Ga4N3As (space group No. 6), neutral N vacancy defect (VN) (site 3 of 3), 32-atom supercell, referenced to the pure elements / rev-vdW-DF2 (remark: doubtful: it includes the strain energy of another functional's geometry) / E_f 1.38 eV
ilmenite nickel titanate (space group No. 148) / TM (remark: not the ground state) / largest on-site spin moment 1.595 μ_B [experiment: ordered moment 2.25 μB (ilmenite, for Ni)]
CoNi2Al2, (10-11) slab, roughly 9 angstroms thick, using the ordered phase's crystallographic axes, outermost aluminum atoms replaced by silicon / HSE12s / magnetic moment 0.58 μB/atom
Zr8C5N3 (space group No. 166), Cl on the N site (ClN), substituted fraction x = 1/6 / PBEsol / density of electronic states g(E) within roughly 0.4 eV on either side of the Fermi level 0.270 states/eV per atom
Rh4Co5 (space group No. 139) / PBEsol / mean atomic volume 11.9 Å^3/atom
(1 0 0) CaSbO4 surface (space group No. 2), t_film = 15.4 Å / PBEsol / electron affinity (EA) 4.45 eV
(0 1 0) LuH2O2Cl surface (space group No. 11), t_film = 6.9 Å / r2SCAN / electron affinity (EA) 2.30 eV
Mg5ZnIn2 (space group C2/m) / HSE06 / density of electronic states g(E) within roughly 0.4 eV on either side of the Fermi level 0.333 states/eV per atom